Simulation summary

TM run on MgPb4Te2S2Se (space group C2/m) (remark: doubtful: it includes the strain energy of another functional's geometry) finished: energy of mixing from MgPb4S4Se and MgPb4Te4Se in the C2/m structure = 29.06 meV/atom